DFT results

a C vacancy near the SiO<sub>2</sub>/4H-SiC(0001) and (000-1) interfaces (0.6 Å into the 4H-SiC from interface 2, the C face, (000-1), of 4H-SiC against SiO2, at a site bonded to 4 Si, Fermi level at the VBM of 4H-SiC, against graphite) was studied in HSE06 (remark: one site in one model; not checked against measurements), where its defect formation energy in charge state 0 equals 4.43 eV, its defect formation energy in charge state -1 equals 7.38 eV and its defect formation energy in charge state -2 equals 10.56 eV. an adlayer of OH on Si-terminated tetragonal MoSi2(112) (1.24 nm² cell) was studied in RPBE//rev-vdW-DF2 (remark: not checked against measurements), where its average formation energy per adsorbate with respect to H<sub>2</sub>O and H<sub>2</sub> gases, 0.8 adsorbates/nm² equals -1.09 eV, its average formation energy per adsorbate with respect to H<sub>2</sub>O and H<sub>2</sub> gases, 3.2 adsorbates/nm² equals -1.04 eV and its average formation energy per adsorbate with respect to H<sub>2</sub>O and H<sub>2</sub> gases, 4.8 adsorbates/nm² equals -1.00 eV.